Computed values

| Crystal | Symmetry | System | Functional | Remark | Result |
|---|---|---|---|---|---|
| monoclinic ZrO2 | P21/c | Al on Zr's site next to La on Zr's site, charge -1, spin 1/2, about C1 symmetry, nucleus: Zr with 7 O at 2.08 to 2.22 Å, 3.1 Å from the atom with the most spin | hybrid DFT (HSE06) | this charge is never the stable one | quadrupole coupling eQVzz/h of ⁹¹Zr -21.9 MHz; field-gradient asymmetry η 0.74; net spin on the atom (in its Voronoi cell) -0.006 electrons; net s spin on the atom (in its PAW sphere) -0.001 electrons; net d spin on the atom (in its PAW sphere) -0.004 electrons |
| zircon (ZrSiO4) | - | P-on-Si substitution complexed with interstitial H, charge -1, spin 1/2, about C1 symmetry, nucleus: Zr with 8 O at 2.20 to 2.36 Å, with the most spin | PBEsol on HSE06 geometries | not checked against measurements; this charge is never the stable one | quadrupole coupling eQVzz/h of ⁹¹Zr -31.0 MHz |
| ordered Hf0.5Zr0.5O2 | Pc | N-on-O substitution complexed with a Sr-on-Hf substitution, polar orthorhombic phase, Hf and Zr in alternate (001) planes, charge +2, spin 1/2, on the O site with 2 Hf and 1 Zr at a mean 2.11 Å, about C1 symmetry, nucleus: Zr with 6 O at 1.99 to 2.48 Å and 1 N at 2.23 Å, 2.23 Å from the atom with the most spin | hybrid DFT (HSE06) | - | quadrupole coupling eQVzz/h of ⁹¹Zr 72.3 MHz; field-gradient asymmetry η 0.88; net spin on the atom (in its Voronoi cell) 0.018 electrons; net s spin on the atom (in its PAW sphere) 0.004 electrons; net p spin on the atom (in its PAW sphere) 0.003 electrons; net d spin on the atom (in its PAW sphere) 0.010 electrons |